Simulation summary

| formula | system | method | remark | result |
|---|---|---|---|---|
| HfO2 in the monoclinic P21/c phase with cation-site fractions of 6.25% Y and 3.12% Ti and a compensating O-site vacancy fraction of 1.56% | relaxed lattice parameters and positions (zero stress), one Hf29Y2TiO63 SQS, no configurational averaging | r2SCAN+rVV10 | not checked against measurements | calculated energy gap (counting any defect levels) 3.0 eV |
| gadolinium- and gallium-doped Pca2_1 Hf0.5Zr0.5O2 with the two dopants on 3.12% and 3.12% of the cation sites respectively and 1.56% of the O sites vacant for charge compensation | relaxed lattice parameters and positions (zero stress), one Hf15Zr15GdGaO63 SQS, no configurational averaging | HSE06 | not checked against measurements; 4f levels left out | calculated energy gap (counting any defect levels) 5.2 eV |
| 8-formula-unit anatase TiO2 cell containing 1 substitutional B_Ti and 1 interstitial H_i | minimum-energy configuration among those examined, symmetry P1, at zero applied stress | HSE06 on r2SCAN+rVV10 geometries | not checked against measurements | calculated energy gap 3.6 eV |
| the 180° domain wall on (10-10) in wurtzite GaP | the zigzag inversion boundary IDB* | HSE06 on r2SCAN+rVV10 geometries | not checked against measurements; small changes of the gap are unreliable | calculated energy gap (of a single domain, on the supercell's k-mesh) 2.1 eV; calculated energy gap (with the walls, on the supercell's k-mesh) 2.1 eV; ΔE_VBM relative to a single domain -0.02 eV; CBO relative to a single domain -0.02 eV |
| wurtzite GaN with Y on 25% of the cation sites | stress-free, one quasi-random Ga36Y12N48 cell | LDA | the same calculation in HSE06 missed its lab check | calculated energy gap (counting any defect levels) 2.0 eV |
| tetragonal (P42/nmc) HfO2 with La on 3.12% of the cation sites, Al on 3.12% of the cation sites and compensating vacancies on 1.56% of the O sites | stress-free, one quasi-random Hf30LaAlO63 cell | r2SCAN+rVV10 | not checked against measurements; the tetragonal cell is distorted, and is tetragonal only on average | calculated energy gap (counting any defect levels) 4.8 eV |
| aluminum-doped Hf0.5Zr0.5O2, monoclinic P21/c polymorph, 6.25% cation-site substitution, 1.56% of O sites vacant as compensation | relaxed lattice parameters and positions (zero stress), one Hf15Zr15Al2O63 SQS, no configurational averaging | HSE06 | not checked against measurements | calculated energy gap (counting any defect levels) 5.5 eV |
| Ce-doped t-Hf0.5Zr0.5O2 (P42/nmc, 25% Ce on cation sites) | relaxed lattice parameters and positions (zero stress), one Hf12Zr12Ce8O64 SQS, no configurational averaging | r²SCAN | not checked against measurements; the tetragonal cell has distorted in this method | calculated energy gap (counting any defect levels) 2.3 eV |